DFT results

gas-phase reaction [Ga(NHMe)3]2 → 2 Ga(NHMe)3
functional: ωB97M-V//PBE0-D3(BJ)
remark: not checked against measurements
dissociation enthalpy at 298 K: 165.8 kJ/mol
Gibbs energy of reaction at 298 K and 1 bar: 99 kJ/mol
Gibbs energy of reaction at 500 K and 1 bar: 55 kJ/mol
Gibbs energy of reaction at 700 K and 1 bar: 13 kJ/mol

O interstitial in amorphous In-Zn-O (In:Zn = 5:1), at a site where it rests at charge 0 as a peroxide ion, with O bonded to Zn at 1.95 Å, In at 2.36 Å, and O bonded to Zn at 2.12 Å, In at 2.15 Å
functional: HISS
remark: a learned potential made the glass; not checked against measurements, and a related check on crystals missed; a single hole may be bound too weakly; one site in one model
transition level below conduction band (0/-1): -0.12 eV
transition level below conduction band (-1/-2): 1.47 eV
transition level above valence band (0/-1): 2.94 eV
transition level above valence band (-1/-2): 1.34 eV

the gas-phase dissociation SeEtF → SeF + C2H5
functional: PBE0-D3(BJ)//ωB97X-D3(BJ)
remark: not checked against measurements
bond dissociation energy at 0 K: 2.65 eV

Zn-doped wurtzite BeO with Zn on 33.3% of cation sites, stress-free, one quasi-random Be32Zn16O48 cell
functional: r2SCAN+rVV10
effective coordination number of Be: 3.9
mean bond length of Be: 1.670 Å
effective coordination number of Zn: 4.0
mean bond length of Zn: 1.931 Å
effective coordination number of O: 3.4
mean bond length of O: 1.707 Å

aqueous cleavage of the Si-O bond of Si(OH)-O at a corner of the prism Si6O9, on the edge between its two triangles, whose other corners bear H (a cluster model of SiO2) by acid hydrolysis with H3O⁺, 3 further explicit waters, etchant at 1 mol/L, an alternative to the lowest path found, associative path
functional: ωB97M-V/SMD//B3LYP-D4
remark: this method missed its lab check; probably too high, as the hydronium must stay beside the bond
Gibbs energy barrier at 25 °C (largest rise from the reactants or any minimum reached first): 106.9 kJ/mol

amorphous In-Zn oxide (In:Zn = 1:1), Zn atom (bonded to 4 O; 3.50 Å from the defect) at an O vacancy (charge 0; the missing O was bonded to 4 In; nearest metals In at 1.9 Å, In at 2.1 Å, In at 2.2 Å, In at 2.4 Å and Zn at 3.5 Å)
functional: r2SCAN
remark: not checked against measurements; a learned potential made the glass; it may ionize in a larger cell; with the core hole its sign may differ
initial-state Zn 1s binding-energy shift (relative to its element's mean in the defect-free film): 0.19 eV
initial-state Zn 1s binding-energy shift (relative to the same atom without the defect): 0.13 eV

NH2 on Ru(0001) in the presence of preadsorbed EtCp (1.9 ligands/nm²), 1.59 nm² cell
functional: rev-vdW-DF2
shortest bond from adsorbate N to surface Ru: 2.10 Å
N-H bond length within the adsorbate: 1.02 Å

Si(100)(2×1) with two F atoms per dimer (one on each Si), etch step F2(g) → F (on a further Si and a further Si) + F (on a further Si), with the surface's Si-Si parted (the first reaction of F2 near the C-Si back bond of (*Si)CF3; once the site has reacted with 2 F2; C in place of the reacting Si atom), 1.18 nm² cell
functional: r2SCAN+rVV10
remark: not checked against measurements
adsorption energy before reaction (negative if bound): -0.17 eV
reaction energy (from the separated reactants to the product): -5.71 eV

amorphous indium gallium zinc oxide with an atomic ratio of In:Ga:Zn = 4:2:3, In atom (bonded to 6 O; 2.68 Å from the defect) at interstitial H (charge -1; as a hydroxyl; nearest metals Zn at 2.6 Å, In at 2.6 Å, In at 2.7 Å, Ga at 2.8 Å and Ga at 3.1 Å)
functional: r2SCAN
remark: not checked against measurements; a learned potential made the glass; it may ionize in a larger cell; metals trap two of the electrons, and in HSE06 such forms are almost never as stable as charge +1; without the cell's charged background, about 0.2 eV higher per unit of positive charge; with the core hole its sign may differ
initial-state In 1s binding-energy shift (relative to its element's mean in the defect-free film): -0.18 eV
initial-state In 1s binding-energy shift (relative to the same atom without the defect): 0.22 eV

rhombohedral lithium niobate [R3c, #161], point defect Mo_i
functional: DD-RSH-CAM
remark: a lower state may be missing; a further charge may be stable; this method missed its lab check
lowest stable charge: 0.00 e

wurtzite GaN with Sc on 41.7% of the cation sites, (0001) film at -3% biaxial strain, one quasi-random Ga28Sc20N48 cell, lowest unconstrained path found for polarization reversal in 48 formula units
functional: HSE06 on r2SCAN+rVV10 geometries
remark: not checked against measurements
switching barrier: 73.2 meV per formula unit

antipolar orthorhombic (Pbca) ZrO2 with Ce on 18.8% of the cation sites, stress-free, one quasi-random Zr26Ce6O64 cell
functional: r2SCAN
shortest edge of the pseudocubic cell: 5.139 Å
middle edge of the pseudocubic cell: 5.177 Å
longest edge of the pseudocubic cell: 5.318 Å

single gas-phase pair of neutral Kr and Au atoms, lowest electronic state found, classical scattering by the repulsive part of the potential, by centre-of-mass energy
functional: scalar-relativistic ωB97M-V
remark: not checked against measurements
momentum-transfer cross section (at 100 eV): 5.11 Å²
momentum-transfer cross section (at 300 eV): 3.32 Å²
momentum-transfer cross section (at 1000 eV): 1.91 Å²
momentum-transfer cross section (at 3000 eV): 1.05 Å²

single gas-phase pair of neutral Al and Xe atoms, lowest electronic state found, relative to the separate atoms
functional: scalar-relativistic r2SCAN
remark: not checked against measurements
interaction energy (0.6 Å apart): 789.6 eV
interaction energy (0.7 Å apart): 486.5 eV
interaction energy (0.8 Å apart): 303.8 eV
interaction energy (0.9 Å apart): 197.3 eV
interaction energy (1 Å apart): 133.9 eV
interaction energy (1.1 Å apart): 94.30 eV

TiH2⁺ (rearranged) + Cl + 2e⁻ channel in the electron ionization of gas-phase TiH2Cl
functional: B2GP-PLYP-D3(BJ)//ωB97X-D3(BJ)
remark: not checked against measurements
thermochemical threshold energy at 0 K: 11.53 eV

one Nb atom on an ideal, vacancy-free GaSe ML membrane (freestanding)
functional: rev-vdW-DF2 on r2SCAN+rVV10 geometries
remark: not checked against measurements; the top is a crossing of two electronic states; the highest hop lies on one face, not in the crossing
barrier to pass through the sheet from its deepest site: 2.59 eV